DFT results

Task: estimate the r2SCAN result for hydrogen interstitial defect in a-In-Zn-O, In/Zn = 1/1 (charge state q = -1, hydroxyl with r(O–Zn) = 1.93, 1.94 Å and r(H···O) = 1.82 Å to the next O) (remark: a learned potential made the glass; this method's wavenumbers just missed their lab check).
Answer: harmonic vibrational frequency of the O-H stretch 3385 cm^-1, interatomic distance of the O–H bond 0.980 Å and net Bader charge of H 0.61 e

Task: estimate the r2SCAN result for H_i in a-In-Ga-Zn-O (In:Ga:Zn = 10:1:1) (charge state q = +1, hydroxyl with r(O–Zn) = 2.05 Å, r(O–In) = 2.26, 2.27 Å and r(H···O) = 2.6 Å to the next O) (remark: a learned potential made the glass; this method's wavenumbers just missed their lab check).
Answer: harmonic vibrational frequency of the O-H stretch 3713 cm^-1, interatomic distance of the O–H bond 0.968 Å and net Bader charge of H 0.57 e

Task: estimate the r2SCAN result for hydrogen interstitial defect in a-Ga-Zn-O, Ga/Zn = 5/1 (charge state q = +1, hydroxyl with r(O–Ga) = 1.95, 1.99 Å and r(H···O) = 2.08 Å to the next O) (remark: a learned potential made the glass; this method's wavenumbers just missed their lab check).
Answer: harmonic vibrational frequency of the O-H stretch 3530 cm^-1, interatomic distance of the O–H bond 0.977 Å and net Bader charge of H 0.61 e

Task: estimate the r2SCAN result for H_i in a-In-Ga-Zn-O (In:Ga:Zn = 4:2:3) (charge state q = -1, hydroxyl with r(O–In) = 2.14, 2.20 Å and r(H···O) = 1.88 Å to the next O) (remark: a learned potential made the glass; this method's wavenumbers just missed their lab check).
Answer: harmonic vibrational frequency of the O-H stretch 3362 cm^-1, interatomic distance of the O–H bond 0.983 Å and net Bader charge of H 0.58 e

Task: estimate the r2SCAN result for interstitial H in amorphous In-Ga-Zn oxide (In:Ga:Zn = 1:2:1) (charge -1, as a hydroxyl whose O is bonded to Ga at 1.88 Å, Ga at 2.04 Å, with the next O 2.46 Å from H) (remark: a learned potential made the glass; this method's wavenumbers just missed their lab check).
Answer: harmonic vibrational frequency of the O-H stretch 3737 cm^-1, interatomic distance of the O–H bond 0.966 Å and net Bader charge of H 0.61 e

Task: estimate the r2SCAN result for H_i in a-In-Ga-Zn-O (In:Ga:Zn = 4:1:1) (charge state q = +1, hydroxyl with r(O–In) = 2.07, 2.16 Å and r(H···O) = 1.66 Å to the next O) (remark: a learned potential made the glass; this method's wavenumbers just missed their lab check).
Answer: harmonic vibrational frequency of the O-H stretch 3037 cm^-1, interatomic distance of the O–H bond 0.999 Å and net Bader charge of H 0.64 e

Q: What does r2SCAN give for hydrogen interstitial defect in a-In-Ga-O, In/Ga = 1/5 (charge state q = +1, hydroxyl with r(O–Ga) = 1.86, 1.96 Å and r(H···O) = 1.78 Å to the next O) (remark: a learned potential made the glass; this method's wavenumbers just missed their lab check)?
A: The harmonic vibrational frequency of the O-H stretch is 3392 cm^-1, the interatomic distance of the O–H bond is 0.982 Å and the net Bader charge of H is 0.63 e.

Task: estimate the r2SCAN result for hydrogen interstitial defect in a-Ga-Zn-O, Ga/Zn = 1/5 (q = -1, hydroxyl site: O coordinated by Zn (1.97 Å), Zn (2.07 Å), Zn (2.35 Å), next O 1.88 Å away from H) (remark: a learned potential made the glass; this method's wavenumbers just missed their lab check).
Answer: harmonic vibrational frequency of the O-H stretch 3339 cm^-1, interatomic distance of the O–H bond 0.985 Å and net Bader charge of H 0.61 e

Task: estimate the r2SCAN result for H_i in a-In-Ga-Zn-O (In:Ga:Zn = 2:1:1) (charge state q = +1, hydroxyl with r(O–Zn) = 2.01 Å, r(O–In) = 2.22, 2.37 Å and r(H···O) = 2.44 Å to the next O) (remark: a learned potential made the glass; this method's wavenumbers just missed their lab check).
Answer: harmonic vibrational frequency of the O-H stretch 3711 cm^-1, interatomic distance of the O–H bond 0.967 Å and net Bader charge of H 0.56 e

Task: estimate the r2SCAN result for hydrogen interstitial defect in a-In-Ga-O, In/Ga = 1/2 (q = -1, O–H group with O–In = 2.14, 2.30 Å, O–Ga = 2.34 Å, H···O = 1.56 Å to the next O) (remark: a learned potential made the glass; this method's wavenumbers just missed their lab check).
Answer: harmonic vibrational frequency of the O-H stretch 2993 cm^-1, interatomic distance of the O–H bond 0.998 Å and net Bader charge of H 0.61 e

Q: What does r2SCAN give for hydrogen interstitial defect in a-In-Zn-O, In/Zn = 1/3 (q = +1, hydroxyl site: O coordinated by Zn (1.96 Å), Zn (2.10 Å), Zn (2.13 Å), next O 1.93 Å away from H) (remark: a learned potential made the glass; this method's wavenumbers just missed their lab check)?
A: The harmonic vibrational frequency of the O-H stretch is 3395 cm^-1, the interatomic distance of the O–H bond is 0.981 Å and the net Bader charge of H is 0.59 e.

Q: What does r2SCAN give for hydrogen interstitial defect in a-Ga-Zn-O, Ga/Zn = 1/1 (charge state q = +1, hydroxyl with r(O–Ga) = 1.83, 1.92 Å and r(H···O) = 1.57 Å to the next O) (remark: a learned potential made the glass; this method's wavenumbers just missed their lab check)?
A: The harmonic vibrational frequency of the O-H stretch is 2736 cm^-1, the interatomic distance of the O–H bond is 1.013 Å and the net Bader charge of H is 0.64 e.

Q: What does r2SCAN give for H_i in a-In-Ga-Zn-O (In:Ga:Zn = 5:1:3) (charge state q = -1, hydroxyl with r(O–Zn) = 1.91 Å, r(O–In) = 2.14, 2.47 Å and r(H···O) = 1.67 Å to the next O) (remark: a learned potential made the glass; this method's wavenumbers just missed their lab check)?
A: The harmonic vibrational frequency of the O-H stretch is 3111 cm^-1, the interatomic distance of the O–H bond is 0.993 Å and the net Bader charge of H is 0.62 e.

Task: estimate the r2SCAN result for H_i in a-In-Ga-Zn-O (In:Ga:Zn = 3:2:1) (charge state q = -1, hydroxyl with r(O–Ga) = 2.10 Å, r(O–In) = 2.14, 2.33 Å and r(H···O) = 2.31 Å to the next O) (remark: a learned potential made the glass; this method's wavenumbers just missed their lab check).
Answer: harmonic vibrational frequency of the O-H stretch 3608 cm^-1, interatomic distance of the O–H bond 0.973 Å and net Bader charge of H 0.60 e

Q: What does r2SCAN give for H interstitial in amorphous InGaZnO4 (cooling rate 270 K/ps) (defect charge -1, OH group bound through O to two Ga (1.87, 2.29 Å) and one Zn (2.09 Å), next-nearest O at 1.81 Å from H) (remark: a learned potential made the glass; this method's wavenumbers just missed their lab check)?
A: The harmonic vibrational frequency of the O-H stretch is 3430 cm^-1, the interatomic distance of the O–H bond is 0.980 Å and the net Bader charge of H is 0.59 e.

Q: What does r2SCAN give for interstitial H in amorphous In2O3 (charge +1, as a hydroxyl whose O is bonded to In at 2.19 Å, In at 2.23 Å, with the next O 1.86 Å from H) (remark: a learned potential made the glass; this method's wavenumbers just missed their lab check)?
A: The harmonic vibrational frequency of the O-H stretch is 3323 cm^-1, the interatomic distance of the O–H bond is 0.986 Å and the net Bader charge of H is 0.61 e.

Q: What does r2SCAN give for interstitial H in amorphous In-Ga-Zn oxide (In:Ga:Zn = 2:1:2) (charge -1, as a hydroxyl whose O is bonded to Zn at 1.98 Å, In at 2.31 Å, In at 2.49 Å, with the next O 2.03 Å from H) (remark: a learned potential made the glass; this method's wavenumbers just missed their lab check)?
A: The harmonic vibrational frequency of the O-H stretch is 3521 cm^-1, the interatomic distance of the O–H bond is 0.978 Å and the net Bader charge of H is 0.57 e.

Q: What does r2SCAN give for H_i in a-In-Ga-Zn-O (In:Ga:Zn = 3:1:1) (q = +1, hydroxyl site: O coordinated by In (2.20 Å), In (2.22 Å), In (2.40 Å), next O 1.63 Å away from H) (remark: a learned potential made the glass; this method's wavenumbers just missed their lab check)?
A: The harmonic vibrational frequency of the O-H stretch is 2961 cm^-1, the interatomic distance of the O–H bond is 1.003 Å and the net Bader charge of H is 0.63 e.

Q: What does r2SCAN give for interstitial H in amorphous In-Ga-Zn oxide (In:Ga:Zn = 3:1:2) (charge -1, as a hydroxyl whose O is bonded to Zn at 2.00 Å, In at 2.15 Å, In at 2.46 Å, with the next O 1.75 Å from H) (remark: a learned potential made the glass; this method's wavenumbers just missed their lab check)?
A: The harmonic vibrational frequency of the O-H stretch is 3308 cm^-1, the interatomic distance of the O–H bond is 0.983 Å and the net Bader charge of H is 0.60 e.

Q: What does r2SCAN give for hydrogen interstitial defect in a-In-Zn-O, In/Zn = 1/5 (q = +1, hydroxyl site: O coordinated by Zn (1.99 Å), Zn (2.04 Å), Zn (2.16 Å), next O 1.54 Å away from H) (remark: a learned potential made the glass; this method's wavenumbers just missed their lab check)?
A: The harmonic vibrational frequency of the O-H stretch is 2589 cm^-1, the interatomic distance of the O–H bond is 1.024 Å and the net Bader charge of H is 0.62 e.

Q: What does r2SCAN give for interstitial H in amorphous In-Ga-Sn-Zn oxide (In:Ga:Sn:Zn = 2:1:1:2) (defect charge -1, hydroxyl bridging Zn and In via its O, with bonds of 1.94 and 2.04 Å respectively, H to next O 1.47 Å) (remark: a learned potential made the glass; this method's wavenumbers just missed their lab check)?
A: The harmonic vibrational frequency of the O-H stretch is 2540 cm^-1, the interatomic distance of the O–H bond is 1.024 Å and the net Bader charge of H is 0.61 e.

Q: What does r2SCAN give for interstitial H in amorphous In-Ga-Zn oxide (In:Ga:Zn = 1:1:2) (charge -1, as a hydroxyl whose O is bonded to Zn at 1.95 Å, Zn at 2.13 Å, In at 2.22 Å, with the next O 1.7 Å from H) (remark: a learned potential made the glass; this method's wavenumbers just missed their lab check)?
A: The harmonic vibrational frequency of the O-H stretch is 3095 cm^-1, the interatomic distance of the O–H bond is 0.996 Å and the net Bader charge of H is 0.60 e.

Task: estimate the r2SCAN result for H_i in a-In-Ga-Zn-O (In:Ga:Zn = 1:3:2) (q = +1, O–H group with O–Zn = 2.00, 2.06 Å, O–In = 2.26 Å, H···O = 1.54 Å to the next O) (remark: a learned potential made the glass; this method's wavenumbers just missed their lab check).
Answer: harmonic vibrational frequency of the O-H stretch 2983 cm^-1, interatomic distance of the O–H bond 1.000 Å and net Bader charge of H 0.62 e

Q: What does r2SCAN give for H_i in a-In-Ga-Zn-O (In:Ga:Zn = 1:3:6) (defect charge -1, hydroxyl bridging Ga and Zn via its O, with bonds of 1.87 and 2.00 Å respectively, H to next O 1.66 Å) (remark: a learned potential made the glass; this method's wavenumbers just missed their lab check)?
A: The harmonic vibrational frequency of the O-H stretch is 3002 cm^-1, the interatomic distance of the O–H bond is 1.001 Å and the net Bader charge of H is 0.63 e.

Q: What does r2SCAN give for hydrogen interstitial defect in a-Ga-Zn-O, Ga/Zn = 2/1 (charge state q = +1, hydroxyl with r(O–Ga) = 1.84, 1.93 Å and r(H···O) = 1.6 Å to the next O) (remark: a learned potential made the glass; this method's wavenumbers just missed their lab check)?
A: The harmonic vibrational frequency of the O-H stretch is 2830 cm^-1, the interatomic distance of the O–H bond is 1.008 Å and the net Bader charge of H is 0.63 e.

Task: estimate the r2SCAN result for hydrogen interstitial defect in a-Ga-Zn-O, Ga/Zn = 1/2 (defect charge +1, hydroxyl bridging Ga and Zn via its O, with bonds of 1.97 and 1.98 Å respectively, H to next O 2.01 Å) (remark: a learned potential made the glass; this method's wavenumbers just missed their lab check).
Answer: harmonic vibrational frequency of the O-H stretch 3499 cm^-1, interatomic distance of the O–H bond 0.979 Å and net Bader charge of H 0.60 e

Task: estimate the r2SCAN result for hydrogen interstitial defect in a-In-Zn-O, In/Zn = 2/1 (q = -1, hydroxyl site: O coordinated by Zn (2.03 Å), Zn (2.05 Å), Zn (2.18 Å), next O 2.1 Å away from H) (remark: a learned potential made the glass; this method's wavenumbers just missed their lab check).
Answer: harmonic vibrational frequency of the O-H stretch 3632 cm^-1, interatomic distance of the O–H bond 0.971 Å and net Bader charge of H 0.57 e

Task: estimate the r2SCAN result for H_i in a-In-Ga-Zn-O (In:Ga:Zn = 1:1:4) (q = -1, hydroxyl site: O coordinated by Zn (1.98 Å), Zn (2.01 Å), Zn (2.15 Å), next O 1.6 Å away from H) (remark: a learned potential made the glass; this method's wavenumbers just missed their lab check).
Answer: harmonic vibrational frequency of the O-H stretch 2977 cm^-1, interatomic distance of the O–H bond 1.002 Å and net Bader charge of H 0.63 e

Q: What does r2SCAN give for hydrogen interstitial defect in a-In-Sn-O, In/Sn = 9/1 (q = +1, hydroxyl site: O coordinated by In (2.17 Å), In (2.21 Å), In (2.64 Å), next O 2.28 Å away from H) (remark: a learned potential made the glass; this method's wavenumbers just missed their lab check)?
A: The harmonic vibrational frequency of the O-H stretch is 3600 cm^-1, the interatomic distance of the O–H bond is 0.974 Å and the net Bader charge of H is 0.60 e.

Task: estimate the r2SCAN result for H_i in a-In-Ga-Zn-O (In:Ga:Zn = 2:1:3) (charge state q = +1, hydroxyl with r(O–Zn) = 2.08 Å, r(O–In) = 2.20, 2.28 Å and r(H···O) = 1.98 Å to the next O) (remark: a learned potential made the glass; this method's wavenumbers just missed their lab check).
Answer: harmonic vibrational frequency of the O-H stretch 3503 cm^-1, interatomic distance of the O–H bond 0.979 Å and net Bader charge of H 0.62 e

Q: What does r2SCAN give for hydrogen interstitial defect in a-In-Zn-O, In/Zn = 5/1 (q = -1, hydroxyl site: O coordinated by In (2.18 Å), In (2.32 Å), In (2.32 Å), next O 2.71 Å away from H) (remark: a learned potential made the glass; this method's wavenumbers just missed their lab check)?
A: The harmonic vibrational frequency of the O-H stretch is 3422 cm^-1, the interatomic distance of the O–H bond is 0.979 Å and the net Bader charge of H is 0.54 e.

Task: estimate the r2SCAN result for H_i in a-In-Ga-Sn-O (In:Ga:Sn = 4:1:1) (charge state q = -1, hydroxyl with r(O–Ga) = 1.98 Å, r(O–In) = 2.16, 2.60 Å and r(H···O) = 1.52 Å to the next O) (remark: a learned potential made the glass; this method's wavenumbers just missed their lab check).
Answer: harmonic vibrational frequency of the O-H stretch 2695 cm^-1, interatomic distance of the O–H bond 1.015 Å and net Bader charge of H 0.62 e